At the DFT-PBEsol level, wurtzite ZnO (space group P6_3mc) shows a highest longitudinal piezoelectric stress constant of 1.27 C/m², a highest longitudinal piezoelectric charge constant of 12.0 pC/N, a maximum piezoelectric voltage constant g_33 of 100.4 mV m/N, a highest piezoelectric charge constant in shear of 17.1 pC/N, a hydrostatic piezoelectric charge coefficient of 0.1 pC/N and a maximum electromechanical coupling coefficient k_t² of 7.1 %.
At the DFT-r2SCAN level, Ca2BeSi2O7 (space group P-421m) shows a highest longitudinal piezoelectric stress constant of 0.43 C/m², a highest longitudinal piezoelectric charge constant of 4.1 pC/N, a maximum piezoelectric voltage constant g_33 of 53.7 mV m/N, a highest piezoelectric charge constant in shear of 10.0 pC/N, a hydrostatic piezoelectric charge coefficient of 0.0 pC/N and a maximum electromechanical coupling coefficient k_t² of 1.2 %.
At the DFT-r2SCAN level, CdBeSe2 (space group Pna2_1) shows a highest longitudinal piezoelectric stress constant of 0.11 C/m², a highest longitudinal piezoelectric charge constant of 1.9 pC/N, a maximum piezoelectric voltage constant g_33 of 23.0 mV m/N, a highest piezoelectric charge constant in shear of 4.6 pC/N, a hydrostatic piezoelectric charge coefficient of 0.7 pC/N and a maximum electromechanical coupling coefficient k_t² of 0.1 %.
At the r2SCAN+rVV10 level, Cd5OS4 (space group Cmc2_1) shows a highest longitudinal piezoelectric stress constant of 0.68 C/m², a highest longitudinal piezoelectric charge constant of 15.7 pC/N, a maximum piezoelectric voltage constant g_33 of 150.5 mV m/N, a highest piezoelectric charge constant in shear of 25.8 pC/N, a hydrostatic piezoelectric charge coefficient of 0.6 pC/N and a maximum electromechanical coupling coefficient k_t² of 5.1 %.
According to r2SCAN+U, NiCoV4O12 (space group P1) has a highest longitudinal piezoelectric stress constant of 0.05 C/m², a highest longitudinal piezoelectric charge constant of 0.5 pC/N, a highest piezoelectric charge constant in shear of 1.0 pC/N, a hydrostatic piezoelectric charge coefficient of 0.3 pC/N and a maximum effective transverse piezoelectric coefficient e31,f of 0.07 C/m².
At the r2SCAN+U level, CdNiP2O7 (space group C2) shows a highest longitudinal piezoelectric stress constant of 0.50 C/m², a highest longitudinal piezoelectric charge constant of 7.3 pC/N, a highest piezoelectric charge constant in shear of 20.0 pC/N, a hydrostatic piezoelectric charge coefficient of 1.6 pC/N, a minimum principal converse piezoelectric coefficient d with the field along the polar axis of -1.09 pC/N and a maximum effective transverse piezoelectric coefficient e31,f of 1.34 C/m².